Simulation summary

We ran vdW-DF3-opt1 on a Mo dopant on a W site in tetragonal Co$_2$WSi$_3$ (space group P$\bar{4}$m2) (1 in 4) and found that its substitutional energy is -0.23 eV.
When an Al dopant on a Zn site (site 1 of 3) in monoclinic Mg$_2$Zn$_5$O$_7$ (space group C2/m) (1 in 15) is calculated with LDA (remark: doubtful: it includes the strain energy of another functional's geometry), the substitutional energy is -2.13 eV.
We ran HSE06 on a Cd dopant on an In site in hexagonal Sc$_3$Ru$_2$In$_3$ (space group P$\bar{6}$2m) (1 in 9) and found that its substitutional energy is 0.37 eV.
When an Ag dopant on a Sr site in orthorhombic distrontium copper trioxide (Sr$_2$CuO$_3$) (space group Immm) (1 in 10) is calculated with HSE06 (remark: doubtful: it includes the strain energy of another functional's geometry), the substitutional energy is 5.50 eV.